When ScMg2Rh5P2 (P4/mbm) is calculated with DFT-r2SCAN, the plasma energy is 3.76 eV, the vF,rms is 5.07 ×10⁵ m/s, the ρ0λ product is 19.0 ×10⁻¹⁶ Ω m², the plasma frequency along the direction where it is lowest is 1.98 eV, the highest plasma frequency ωp in any direction is 5.88 eV and the electrical resistivity times electron mean free path (ρ·λ) for transport along the best axis is 8.48 ×10⁻¹⁶ Ω m².
We ran DFT-r2SCAN on the Nd-Tl compound Nd3Tl5 (Cmcm, no. 63) and found that its plasma energy is 2.71 eV, its vF,rms is 3.90 ×10⁵ m/s, its ρ0λ product is 28.1 ×10⁻¹⁶ Ω m², its plasma frequency along the direction where it is lowest is 2.45 eV, its highest plasma frequency ωp in any direction is 2.86 eV and its electrical resistivity times electron mean free path (ρ·λ) for transport along the best axis is 26.0 ×10⁻¹⁶ Ω m².
We ran DFT-r2SCAN on the Mg-Cu compound MgCu5 (P-62m, no. 189) and found that its plasma energy is 8.06 eV, its vF,rms is 10.5 ×10⁵ m/s, its ρ0λ product is 8.09 ×10⁻¹⁶ Ω m², its plasma frequency along the direction where it is lowest is 7.56 eV, its highest plasma frequency ωp in any direction is 8.98 eV and its electrical resistivity times electron mean free path (ρ·λ) for transport along the best axis is 6.77 ×10⁻¹⁶ Ω m².
We ran DFT-r2SCAN on CaPd3Au2 (P6/mmm) and found that its plasma energy is 4.48 eV, its vF,rms is 5.64 ×10⁵ m/s, its ρ0λ product is 15.5 ×10⁻¹⁶ Ω m², its plasma frequency along the direction where it is lowest is 3.82 eV, its highest plasma frequency ωp in any direction is 5.58 eV and its electrical resistivity times electron mean free path (ρ·λ) for transport along the best axis is 11.9 ×10⁻¹⁶ Ω m².